1. clean (1-102) face of α-phase Al2O3, etch step CHF3(g) → CHF2 (on 1 Al and 1 O) + F (on 1 Al) (CHF3 breaking its C-F bond), 1.22 nm² cell: r2SCAN+rVV10 (remark: charges from the smooth valence density) Bader charge of the reacting Al atom at the transition state 2.52 e, Bader charge of the reacting O atom at the transition state -1.55 e, Bader charge of the reacting C atom at the transition state 1.51 e, Bader charge of the reacting F atom at the transition state -0.79 e
2. OH-terminated α-cristobalite SiO2(101) with 4.9 OH nm⁻² as single silanols, reaction O-AlMe2* + glycol → O-AlMe(OCH2CH2OH)* + CH4 (co-reactant's ligand exchange; following O-H* + AlMe3 → O-AlMe2* + CH4; the grafted Al is bonded to one O and one OH of the surface), 1.63 nm² cell: r2SCAN+rVV10 (remark: charges from the smooth valence density) Bader charge of the reacting Al atom at the transition state 2.40 e, Bader charge of the reacting C atom at the transition state -0.71 e
3. α-AlF3(01-12), six-coordinated site, ligand transfer F* + SiHCl(CH3)2 → H* + SiFCl(CH3)2, which hands H to a top Al atom (originally bonded to 6 F), 1.92 nm² cell: r2SCAN+rVV10 Bader charge of the reacting Al atom at the transition state 2.62 e, Bader charge of the reacting F atom at the transition state -0.89 e, Bader charge of the reacting Si atom at the transition state 2.95 e, Bader charge of the reacting H atom at the transition state -0.75 e
4. bare Pt(111) facet, reaction AlMe2(OiPr) → AlMe(OiPr)* + Me* (dissociative adsorption), 1.07 nm² cell: r2SCAN+rVV10 (remark: its electronic state is in doubt; the saddle covers only a later part of the step) Bader charge of the reacting Al atom at the transition state 2.36 e, Bader charge of the reacting C atom at the transition state -0.15 e